Calculated properties

Mo3CrN4 in No. 164 (+1.6% [1-100] uniaxial strain) was studied in PBEsol, where its strain averaged over the two transverse directions equals -0.374 %.